Formula, Symmetry, System, Method, Remark, Distance from Gd to C (the 3 nearest C) [Å], Stretching force constant between Gd and C (the 3 nearest C) [eV/Å²], Distance from Gd to C (the 4th nearest C) [Å], Stretching force constant between Gd and C (the 4th nearest C) [eV/Å²]
4H-SiC, P63mc, "Gd on Si's site, 4H polytype, quasi-cubic (k) Si site, charge -1", HSE06, "from a small supercell, whose images affect the defect strongly", 2.20, 13.6, 2.24, 11.7